- a-InGaZnO4 (low density, 4.75 g/cc), O atom (bonded to 2 In and 1 Ga; 3.06 Å from the defect) at an O vacancy holding one H (charge -1; as H on metal; the missing O was bonded to 1 In, 2 Ga and 1 Zn; nearest metals Ga at 1.9 Å, Ga at 2.2 Å, In at 2.3 Å, Ga at 2.9 Å and Zn at 3.0 Å): DFT (r2SCAN) (remark: not checked against measurements; a learned potential made the glass; metals trap two of the electrons, and in HSE06 such forms are almost never as stable as charge +1; without the cell's charged background, about 0.2 eV higher per unit of positive charge; with the core hole its sign may differ) initial-state chemical shift of the O 1s binding energy from its mean in the defect-free film 0.17 eV, initial-state O 1s core-level binding energy shift relative to the same atom in the defect-free structure 0.01 eV